* CsRbPoF6 [F-43m]: r²SCAN formation energy from the elements -2.65 eV/atom
* SnNbO3 [R-3]: a learned potential, which relaxed it where DFT didn't volume V from ML-potential-only geometry optimization 15.74 Å³/atom, ΔEf (MLIP-only relaxation) -2.138 eV/atom, E_hull (ML potential only, no DFT relaxation) 193 meV per atom